DFT results

Task: estimate the r2SCAN result for a (10-10)-oriented SnPd6La2 surface [P-3m1, no. 164] (film 9.9 angstroms in thickness) (remark: doubtful).
Answer: density of electronic states g(E) within roughly 0.2 eV on either side of the Fermi level 0.583 states/eV per atom

Q: What does r2SCAN give for a (001)-oriented Ni2Pt4Co3 surface [C2/m, no. 12] (film 15.0 angstroms in thickness)?
A: The density of electronic states g(E) within roughly 0.2 eV on either side of the Fermi level is 0.811 states/eV per atom, the spin polarization P close to the Fermi level is -63.53 % and the largest atomic spin magnetic moment is 2.321 Bohr magnetons.

Task: estimate the HSE06 result for a (110)-oriented CuNiTe surface [F-43m, no. 216] (film 6.1 angstroms in thickness).
Answer: density of electronic states g(E) within roughly 0.2 eV on either side of the Fermi level 0.448 states/eV per atom

Task: estimate the HISS result for a (0001)-oriented Zn4Pd2Pt3 surface [P-3m1, no. 164] (film 8.0 angstroms in thickness) (remark: doubtful).
Answer: density of electronic states g(E) within roughly 0.2 eV on either side of the Fermi level 0.189 states/eV per atom

Q: What does HSE06 give for the (010) surface of Y6AuSe5 [C2/m] (6.1 Å film)?
A: The density of electronic states g(E) within roughly 0.2 eV on either side of the Fermi level is 0.579 states/eV per atom.

Q: What does r2SCAN give for a film with its surfaces parallel to the (110) planes of Al4Ga2Ba (~9 Å thick, indexed on the ordered crystal's axes) (remark: doubtful)?
A: The density of electronic states g(E) within roughly 0.2 eV on either side of the Fermi level is 0.333 states/eV per atom.

Q: What does r²SCAN+D3(BJ) give for a (100)-oriented PdV2 surface [P4/nmm, no. 129] (film 7.4 angstroms in thickness) (remark: doubtful)?
A: The density of electronic states g(E) within roughly 0.2 eV on either side of the Fermi level is 0.788 states/eV per atom, the spin polarization P close to the Fermi level is 28.22 % and the largest atomic spin magnetic moment is 1.981 Bohr magnetons.

Q: What does r2SCAN give for a (001)-oriented ScTe2 surface [Immm, no. 71] (film 13.5 angstroms in thickness) (remark: doubtful)?
A: The density of electronic states g(E) within roughly 0.2 eV on either side of the Fermi level is 0.418 states/eV per atom.

Q: What does r2SCAN give for a (100)-oriented PtFe3 surface [I4/mmm, no. 139] (film 7.3 angstroms in thickness)?
A: The density of electronic states g(E) within roughly 0.2 eV on either side of the Fermi level is 0.777 states/eV per atom, the spin polarization P close to the Fermi level is -62.09 % and the largest atomic spin magnetic moment is 3.287 Bohr magnetons.

Q: What does PBEsol give for a (001)-oriented NbTa2Hf2C5 surface [I4/mmm, no. 139] (film 11.2 angstroms in thickness)?
A: The density of electronic states g(E) within roughly 0.2 eV on either side of the Fermi level is 0.338 states/eV per atom.

Q: What does r2SCAN give for a (0001)-oriented CuPt2 surface [P63/mmc, no. 194] (film 13.2 angstroms in thickness) (remark: doubtful)?
A: The density of electronic states g(E) within roughly 0.2 eV on either side of the Fermi level is 0.939 states/eV per atom.

Task: estimate the PBEsol result for a (100)-oriented HfLa4As5 surface [I4, no. 79] (film 9.4 angstroms in thickness).
Answer: density of electronic states g(E) within roughly 0.2 eV on either side of the Fermi level 0.403 states/eV per atom

Q: What does MS-PBEl give for a (001)-oriented Ag3AuMg surface [Cmcm, no. 63] (film 8.1 angstroms in thickness)?
A: The density of electronic states g(E) within roughly 0.2 eV on either side of the Fermi level is 0.346 states/eV per atom.

Task: estimate the r2SCAN result for the (10-10) surface of Sc4RhAu2Ag [R-3m] (4.1 Å film) (remark: doubtful).
Answer: density of electronic states g(E) within roughly 0.2 eV on either side of the Fermi level 1.090 states/eV per atom

Q: What does vdW-DF-cx give for the (100) surface of LuCo2Ge2 [I4/mmm] (5.8 Å film)?
A: The density of electronic states g(E) within roughly 0.2 eV on either side of the Fermi level is 0.872 states/eV per atom.

Q: What does PBEsol give for a (100)-oriented Ta2Zr3C5 surface [C2/m, no. 12] (film 14.0 angstroms in thickness)?
A: The density of electronic states g(E) within roughly 0.2 eV on either side of the Fermi level is 0.420 states/eV per atom.